epsilon-FeSi-type NiSi, dilute Te solute | r²SCAN | dissolution energy of tellurium: 3.49 eV | E_sol(Te) at the solubility limit: 3.59 eV | lattice volume change per dissolved tellurium atom: 15.0 Å3